Computed values

When Ta2Mo4C3N3 (Amm2) is calculated with the Boltzmann equation for a metal (r²SCAN, scaled by Ziman's formula, with PBEsol's spin-orbit correction), the phonon-limited electrical resistivity at 77 K from the Ziman formula is 0.62 micro-ohm cm.